DFT results

AgCuAl3 (Cm), +2.4% uniaxial strain along [100] by PBE => electronic DOS in a window of about ±0.2 eV centered on the Fermi energy 0.329 states/eV per atom
Co2Si (P63/mmc) by PBEsol => electronic DOS in a window of about ±0.2 eV centered on the Fermi energy 0.891 states/eV per atom
orthorhombic yttrium manganese aluminum antimonide (Y2Mn2AlSb) (Amm2) by LDA (VWN) => electronic DOS in a window of about ±0.2 eV centered on the Fermi energy 1.334 states/eV per atom, spin polarization ratio near the Fermi energy -27.14 %, maximum atom-resolved spin moment 2.615 μB
tetragonal lead iron niobium oxide (Pb2FeNbO6) (P4/mmm) by PBE (remark: not the ground state) => electronic DOS in a window of about ±0.2 eV centered on the Fermi energy 0.268 states/eV per atom, spin polarization ratio near the Fermi energy -48.64 %, maximum atom-resolved spin moment 3.479 μB [lab value: PbFe0.5Nb0.5O3 (alloy, rhombohedral perovskite, R3): ordered moment = 0.8 μB (polycrystal, for Fe, 77 K, neutron diffraction)]
PtPdSi (F-43m), +3% biaxial strain in the (001) plane by r²SCAN+rVV10 => electronic DOS in a window of about ±0.2 eV centered on the Fermi energy 0.376 states/eV per atom, average Fermi velocity 8.100 10⁵ m/s
hexagonal La-Ga compound LaGa2 (P6/mmm), on the lattice of LaCu2 by PW91 => electronic DOS in a window of about ±0.2 eV centered on the Fermi energy 0.617 states/eV per atom, average Fermi velocity 4.397 10⁵ m/s
tetragonal tin cadmium sulfide (SnCdS2) (P4mm) by LDA (remark: doubtful) => electronic DOS in a window of about ±0.2 eV centered on the Fermi energy 0.155 states/eV per atom
Pd4Bi3Sb (P-6m2) by WC => electronic DOS in a window of about ±0.2 eV centered on the Fermi energy 0.495 states/eV per atom